DFT results

[r²SCAN molecular dynamics] hydroxylated monoclinic HfO2(-111), with 2.3 terminal OH, 2.3 bridging OH and 2.3 H2O per nm², one impact of a neutral 25 eV Ar atom, normal incidence, impact parameters 1.16 Å to H (0.2 Å above the surface) and 1.18 Å to O (0.3 Å below), slab at 0 K, depth measured from the topmost host atom, positive inward (remark: one trajectory, not a mean): distance from the projectile to the nearest atom at 42.1 fs = 2.18 Å, distance from the projectile to the nearest atom at 51.6 fs = 2.09 Å, distance from the projectile to the nearest atom at 59.4 fs = 1.96 Å, distance from the projectile to the nearest atom at 71.3 fs = 2.08 Å, distance from the projectile to the nearest atom at 97.1 fs = 2.77 Å, distance from the projectile to the nearest atom at 107.7 fs = 3.27 Å